rhombohedral Fe₅Co₄Ni in R-3m, +2.25% biaxial strain in the (0001) plane / GGA-PBEsol / volume: 11.3 Å³/atom
orthorhombic W₂C in Pbcn / revTPSS / formation energy: -0.09 eV/atom; vs measured: W2C (P-3m1): formation enthalpy = -26.4 kJ/mol (298 K)
SnPtS4 in P2/m / PBE+D3(BJ) / mean electron effective mass: 0.48 m_e
monoclinic ordered Sn₀.₅Si₀.₅O₂ in P2₁/c, -2.4% biaxial strain in the (001) plane / GGA-PBEsol / volume: 9.5 Å³/atom
rhombohedral NaTiNCl in R3m / PET-OMat-S (machine-learned potential) / formation energy: -1.24 eV/atom
LiTiPt2 in Fm-3m / GGA-PBE / density of states within about 0.2 eV of the Fermi level: 0.650 states/eV per atom / mean Fermi velocity: 4.926 10⁵ m/s
rhombohedral ordered AlAs₀.₅Sb₀.₅ in R3m, +1.6% biaxial strain in the (0001) plane, other dimensions held / HSE06@PBE / calculated band gap: 0.82 eV
ilmenite-type ZnSnO₃ in R-3 / GGA-PBEsol / volume: 11.4 Å³/atom
Pb5HgS3Te3 in P3m1 / MS2 (remark: doubtful: the gap is so narrow that the bands may be inverted) / hole mass (harmonic mean over directions): 0.704 m_e
tetragonal Ga₃Ge₂ in P4/mbm / PET-OMat-S (machine-learned potential) / elastic constant C44: 19.11 GPa / Poisson's ratio (Hill average): 0.350 / longitudinal speed of sound in a polycrystal: 3.556 km/s / transverse speed of sound in a polycrystal: 1.707 km/s / elastic Debye temperature: 210.1 K
tetragonal MgCr₂O₄ in I4₁/amd, +3% biaxial strain in the (001) plane / GGA-PBEsol (remark: doubtful) / mean electron effective mass: 0.97 m_e
TaSnS4 in P2/m, on the lattice of TaSnSe4 / PBE+D3(BJ) / mean distance to the nearest neighbour: 2.512 Å / mean distance from the S site to its 3 nearest neighbours: 2.587 Å